Calculated properties

DSH gives tetragonal MgHgZn2S4 (magnesium mercury zinc sulfide) in I-42m, no. 121 a calculated band gap Eg of 3.1 eV.
DFT-HSE06 predicts that tetragonal Mn5Si2Al in I4/mmm, no. 139 (in the Mn5Ga2Al lattice) has a calculated band gap Eg of 0.0 eV.
DFT-HSE06 predicts that TaNbO5 in Cm has a calculated band gap Eg of 4.4 eV.
DD-RSH-CAM predicts that trigonal HgMg5Se4Te2 in P3m1, no. 156 has a calculated band gap Eg of 1.7 eV.